DFT results

When the recoil ejection of Si from the surface of Si(100)-(2×1) with one NH₂–H pair on every dimer, NH₂ all on the same side of the row (kick along the outward normal to the Si atom, which has 4 Si-Si bonds to the surface and lies 3.49 Å below the highest atom, 1.18 nm² cell at 0 K, one trajectory after a recoil of 13.48 eV) is calculated with r2SCAN molecular dynamics, the kinetic energy of the Si along the normal (at 5.71 fs) is 11.84 eV, the kinetic energy of the Si along the normal (at 12.06 fs) is 8.77 eV, the kinetic energy of the Si along the normal (at 18.11 fs) is 6.86 eV, the kinetic energy of the Si along the normal (at 26.26 fs) is 5.05 eV, the kinetic energy of the Si along the normal (at 34.95 fs) is 3.94 eV and the kinetic energy of the Si along the normal (at 45.81 fs) is 3.34 eV.

When the recoil ejection of Si from the surface of bare 4H-SiC(11-20) (kick along the outward normal to the Si atom, which has 3 Si-C bonds to the surface and lies 0.23 Å below the highest atom, 1.07 nm² cell at 0 K, one trajectory after a recoil of 14.0 eV) is calculated with r2SCAN molecular dynamics, the kinetic energy of the Si along the normal (at 5.59 fs) is 12.60 eV, the kinetic energy of the Si along the normal (at 11.55 fs) is 10.84 eV, the kinetic energy of the Si along the normal (at 16.89 fs) is 9.57 eV, the kinetic energy of the Si along the normal (at 23.88 fs) is 7.20 eV, the kinetic energy of the Si along the normal (at 32.11 fs) is 4.71 eV and the kinetic energy of the Si along the normal (at 42.21 fs) is 2.82 eV.